Calculated properties

hexagonal BN(0001)/InP(110) was studied in r²SCAN+rVV10, where its work of separation equals 0.256 J/m2, its shortest nearest-neighbor distance across the interface equals 3.35 Å and its interface dipole equals -0.301 eV.
a MgB2(10-11)/CaO(100) Schottky contact was studied in r²SCAN+rVV10 with HSE06 band edges (remark: this method failed a lab check: a barrier's change between two metals on one substrate), where its Schottky barrier Φn equals 1.93 eV and its Schottky barrier Φp equals 3.38 eV.
Within r²SCAN+rVV10, NiB(010)/tetragonal GeO2(100), coincidence cell 2 (remark: this method failed a lab check: work of separation) is found to have a work of separation of 0.782 J/m2.
Ir(100)/Zn2SnO4(001) [spinel (100)] was studied in r²SCAN+rVV10, where its shortest nearest-neighbor distance across the interface equals 2.14 Å.